trigonal YCu<sub>3</sub>I<sub>6</sub> (P-31c, No. 163); an estimate of Ce³⁺'s light (r2SCAN+U ΔSCF and a learned potential's force constants); estimated Stokes shift for trivalent cerium: 0.06 eV; estimated bandwidth of each component of the Ce³⁺ emission doublet at 300 K: 90 meV
orthorhombic ordered Sr<sub>0.25</sub>Ca<sub>0.75</sub>Lu<sub>2</sub>O<sub>4</sub> (Pmn2<sub>1</sub>, No. 31); an estimate of Ce³⁺'s light (r2SCAN+U ΔSCF and a learned potential's force constants); estimated Stokes shift for trivalent cerium: 0.32 eV; estimated bandwidth of each component of the Ce³⁺ emission doublet at 300 K: 223 meV